We ran ωB97X-D3(BJ) on the pre-reaction complex of the gas-phase protolysis IrCl3 + HCOOH → Ir(HCOO)Cl2 + HCl (multiplicity = 3) and found that its entropy with respect to the infinitely separated reactants (298 K, 1 bar) is -174.3 J/(mol K), its net charge of the first reactant fragment from Hirshfeld population analysis is -0.18 e and its net spin population on the first reactant fragment is 1.96.